[DD-RSH-CAM] indium aluminum phosphide InAl3P4 in P-43m, Re replacing In, an ordered alloy: q_max (stable charge states) = 2 e, minimum stable charge q_min = -1 e
[HSE] magnesium zinc oxide MgZnO2 in Pmc21, Li replacing Zn, an ordered alloy (remark: a lower state may be missing; a further charge may be stable; not checked against measurements): q_max (stable charge states) = 1 e, minimum stable charge q_min = -1 e
[DD-RSH-CAM] magnesium zinc selenide MgZnSe2 in P-4m2, Sb replacing Mg, an ordered alloy: q_max (stable charge states) = 3 e, minimum stable charge q_min = -1 e